At the r2SCAN level, RuPd5 [C2/m] (-0.8% uniaxial strain along [100]) shows a cell parameter a of 4.722 angstrom, a cell parameter along the b axis of 8.282 angstrom, a lattice parameter c of 4.748 angstrom, a mass density of 11.97 g/cm3, a nearest-neighbor distance averaged over all atoms of 2.719 angstrom and a minimum first-shell distance around Pd of 2.697 angstrom.